DFT results

At the HSE06 on r²SCAN geometries level, an O atom (bonded to 1 In, 1 Ga and 1 Zn; 3.97 Å from the defect) at an O vacancy holding one H (charge -1; as H on metal; the missing O was bonded to 2 Ga and 1 Zn; nearest metals Ga at 2.0 Å, Ga at 2.2 Å, In at 2.6 Å, Zn at 2.6 Å and Ga at 3.3 Å) in a-InGaZnO4 (low density, 5.24 g/cc) (remark: such values missed their lab check; a learned potential made the glass; it may ionize in a larger cell; metals trap two of the electrons, and in HSE06 such forms are almost never as stable as charge +1) shows a nuclear quadrupole coupling constant C_Q of ¹⁷O of 5.06 MHz.
According to r²SCAN+rVV10, one He atom in amorphous HfAl2O5 (at one cell's bottleneck, in a ring of 2 Al, 2 Hf and 4 O atoms, centred 1.59 Å from the nearest atom of the undisturbed glass, closest contact He to O 1.99 Å, at the transition state) (remark: a learned potential made the glass) has a largest harmonic wavenumber of the guest species with the host immobilized of 900 cm⁻¹ and a 2nd highest guest harmonic frequency in the frozen-host approximation of 320 cm⁻¹.
At the rev-vdW-DF2//r²SCAN+rVV10 level, tricarbonyl(trimethylenemethane)ruthenium adsorbed on a full inhibitor layer of 2,2,6,6-tetramethyl-3,5-heptanedione (enol) (bound by Hthd + OH* → C11H19O2* + H2O; 1.4 per nm²), less one molecule per cell, on amorphous SiO2 with 4.1 OH/nm² (A = 1.45 nm² per cell) (remark: not checked against measurements; one patch of a glass that a learned potential made; the slab has a lower form) shows a molecular adsorption energy (negative if bound) of -0.69 eV.
At the rev-vdW-DF2 with spin-orbit coupling level, two-layer HfSe2 with antiparallel alignment and atomic planes ordered AbC AcB from bottom to top (-4% in-plane biaxial strain, sites labeled bottom to top, uppercase for anions and lowercase for cations) (remark: not checked against measurements; rough, as the gap is nearly or fully closed) shows a valence band maximum at the Γ point with respect to the top-surface vacuum level of -4.966 eV, a layer-projected weight of the valence band maximum (VBM) on layer 1 from the bottom of 49 %, a layer-projected weight of the valence band maximum (VBM) on layer 2 from the bottom of 51 %, a CBM at M vs. vacuum (top surface) of -5.292 eV, a proportion of the conduction-band-edge state localised in layer 1 from the bottom of 22 % and a proportion of the conduction-band-edge state localised in layer 2 from the bottom of 78 %.
At the transition-state theory on ωB97M-V//r²SCAN+rVV10 level, methylsilane adsorbed on Si0.5Ge0.5(100)-(2×1) with the dangling bond of each dimer atom saturated by one H (10 Pa gas pressure, 1.22 nm² cell) (remark: not checked against measurements; one random arrangement of the alloy) shows a log10 of the equilibrium fractional coverage by the intact molecule at 250 °C, ignoring reactions of -8.2.
At the RPBE on rescaled r²SCAN geometries level, a nitrogen interstitial defect (N_i) in Ir (#225) (preferred site, N with 4 Ir nearest neighbors, NH3 as N source and H2 as by-product) (remark: the same calculation in r2SCAN missed its lab check on heats of solution) shows a solution energy without ZPE correction of 3.96 eV and a ΔE_sol (with r2SCAN ZPE correction) of 3.60 eV.
At the r²SCAN on HSE06 geometries level, a titanium vacancy (VTi) in antiferrodistortive O3SrTi (charge -1, spin 1/2, about C1 symmetry, nucleus: Sr with 12 O at 2.50 to 2.94 Å, 2.5 Å from the atom with the most spin) (remark: this charge is never the stable one; the state is in doubt; some of the distortion may be the host's own; the isotropic part lacks core polarization) shows an isotropic HFC of ⁸⁷Sr of 0.86 MHz and a b(⁸⁷Sr) (hyperfine convention A∥ = a + 2b) of -0.42 MHz.
According to r²SCAN with a full core hole, an O atom (neighbours Ga at 1.86 Å (which has 4 O), Ga at 1.96 Å (4 O), In at 2.27 Å (5 O), In at 2.57 Å (6 O); 2.08 Å from the defect) at an O vacancy (charge 0; the missing O was bonded to 1 In, 2 Ga and 1 Zn; nearest metals In at 1.7 Å, Ga at 2.0 Å, Zn at 2.1 Å, Ga at 2.2 Å and In at 3.7 Å) in amorphous multicomponent oxide with In, Ga and Zn cations in a mole ratio of 3:1:2 (remark: such values missed their lab check; a learned potential made the glass; it may ionize in a larger cell) has an O K-edge absorption onset shift relative to the same atom without the defect of -0.18 eV and an O K-edge absorption centroid shift relative to the same atom without the defect of -0.37 eV.
At the rev-vdW-DF2 level, the reaction Cu(iPr-amd)* → Cu(CH3CH(CH2)NC(CH3)NCH(CH3)CH3)* + H* on Al-terminated θ-CuAl2(001) (iPr-amd: N,N'-diisopropylacetamidinate) shows a d(C–H) at the transition state for the bond being cleaved of 1.51 angstrom, a modulus of the imaginary harmonic frequency of the transition structure on a rigid slab of 1294 cm⁻¹, a Q_ads^TS (Bader, net) of -2.17 e and a ZPE difference between transition state and initial state of -0.19 eV.
At the transition-state theory with Eckart tunneling on ωB97M-V//ωB97X-D3(BJ) level, the formation of IrH2(OH)(CO)3 from IrH(CO)3 and H2O by gas-phase oxidative addition (remark: this method missed its lab check on rates; may be far slower at low pressure) shows a log10 of the high-pressure-limit rate constant (cm³ molecule⁻¹ s⁻¹) at 100 °C of -32.0, a log10 of the high-pressure-limit rate constant (cm³ molecule⁻¹ s⁻¹) at 200 °C of -28.2, a log10 of the high-pressure-limit rate constant (cm³ molecule⁻¹ s⁻¹) at 300 °C of -25.6 and a log10 of the high-pressure-limit rate constant (cm³ molecule⁻¹ s⁻¹) at 400 °C of -23.7.
At the PBE0-D3(BJ)//ωB97X-D3(BJ) level, the prereaction complex for gas-phase formation of IrCl2I and HCl from IrCl3 and HI by protonolysis (2S+1 = 3) (remark: not checked against measurements; strong spin-orbit coupling is left out) shows a H − H(separated reactants) at 298 K of -77.8 kJ mol⁻¹.
At the r²SCAN-D4//ωB97X-D3(BJ) level, the gas-phase dissociative ionization e⁻ + PdCp(allyl) → Pd(allyl)⁺ + Cp + 2 e⁻ (remark: not checked against measurements) shows a thermochemical reaction threshold ΔE(0 K) of 9.60 eV.
At the r²SCAN+rVV10 level, antipolar orthorhombic HfO2 (Pbca) with 3.12 cat.% La, 3.12 cat.% Gd and charge-compensating oxygen vacancies (1.56% of O sites) (zero pressure, one Hf30LaGdO63 SQS) shows a volume per cation of 33.40 Å3.
At the RPBE on rescaled rev-vdW-DF2 geometries level, the H_Ni defect 2.1 Å beneath the Al/Ni-terminated (110) surface of NiAl (H sits at the side of the vacancy, whose formation is included) (remark: the same calculation in rev-vdW-DF2 missed its lab check on pure metals) shows a substitution energy (H taken from gaseous ½ H2, Ni returned to ferromagnetic solid Ni) of 1.48 eV and an E_seg (vs. equivalent site 4.2 Å deep, negative when this site is preferred) of -0.05 eV.
According to PBE0-D3(BJ) on r²SCAN+rVV10 geometries, one Xe atom in threefold-coordinated (sp²) amorphous BN (energetically preferred site in one glass model, centered 3.22 Å from the nearest atom of the unperturbed network, closest approach Xe–B at 3.23 Å) (remark: not checked against measurements; the glass is a bond-switching model) has a binding energy of the dissolved species in the host (free gas as zero, negative if bound) of -0.45 eV.
According to ωB97M-V//ωB97X-D3(BJ), the gas-phase dissociative ionization e⁻ + Al(dmae) → Al⁺ + dmae + 2 e⁻ (dmae: 2-dimethylaminoethoxo) (remark: not checked against measurements; unsure, as CCSD(T) disagrees) has a thermochemical reaction threshold ΔE(0 K) of 10.98 eV.
According to DFT-LDA, wurtzite ZnO with Na on 16.7% of the cation sites and Al on 16.7% of the cation sites (stress-free, one quasi-random Zn32Na8Al8O48 cell, lowest unconstrained path found for polarization reversal in 48 formula units) (remark: not checked against measurements) has a ferroelectric switching barrier of 39.9 meV per formula unit.
At the r2SCAN meta-GGA level, an N vacancy near the interface of Si2N2O on Si(001) (4.3 Å into the amorphous Si2N2O from interface 1, total charge +1, reaction: among the atoms of the N vacancy + H2, a step that breaks Si-Si and H-H and forms N-Si, Si-H, Si-H and Si-H) (remark: one path at one site in one model; the H2 is bound to the site; not checked against measurements) shows an energy difference between final and initial states, E_f − E_i of -0.98 eV.
At the ωB97X-D3(BJ) level, the product complex of the gas-phase reaction Ru(C6H6)(chd) + Si(O)(OSiH3)3 → Ru(cyclo[CH2CHCHCHCHCH])(C6H6) + Si(OH)(OSiH3)3 (doublet; second reactant: a molecular model of a non-bridging oxygen, which is an Si-O radical; surface modeled: silica; chd: 1,3-cyclohexadiene) shows a molar entropy at 298 K and 1 bar referenced to the isolated reactants of -222.5 J/(mol K), a Hirshfeld group charge Q of the atoms originating from the first reactant of 0.25 e and a net unpaired spin population on the atoms from the first reactant of 0.99.
At the r²SCAN-D4//ωB97X-D3(BJ) level, H⁺ fragment ion production via e⁻ + SnH2(OH2) → SnH(OH2) + H⁺ + 2e⁻ in the gas phase (remark: not checked against measurements) shows a thermochemical reaction threshold ΔE(0 K) of 16.29 eV.
According to HSE06 hybrid DFT, a nitrogen interstitial defect (N_i) in diamond cubic Si (overall spin moment 1 μB when the defect charge is 0, 0 μB when it is -1, metastable arrangement when it is -1) has a ΔQ in the one-dimensional configuration coordinate diagram (0/-1) of 2.52 amu^½ Å and a maximum atomic displacement between charge states 0 and -1 of 0.29 angstrom.
At the r2SCAN meta-GGA level, F_O in a-Ga2O3 (Q = +1, fluoride ion, CN = 2, r(Ga–F) = 1.92/1.95 Å) (remark: a learned potential made the glass) shows a wavenumber of the highest harmonic normal mode of the defect in a frozen host of 461 cm⁻¹ and a q_Bader of that F of -0.79 e.
At the r²SCAN+rVV10 level, one Rh atom on free-standing graphene with a trivacancy (relaxed adsorption geometry) (remark: this method missed its lab check) shows a distance of the atom from the monolayer mid-plane of 0.19 angstrom.
At the harmonic transition-state theory on RPBE//rev-vdW-DF2 level, the reaction NiCl2* + SiH3* → NiCl* + SiH3Cl* on Ni/Si-terminated NiSi(111) (remark: further bonds break past the saddle) shows a log10 of the backward rate constant in site⁻¹ s⁻¹ at 300 °C and unit coverages of 11.3.